DFT results

vdW-DF run on Pb3Cu2MnSc3 in #38 (remark: doubtful: it includes the strain energy of another functional's geometry) finished: energy of mixing from ScCuPb and ScMnPb in the P-62m structure = -6.020 meV/atom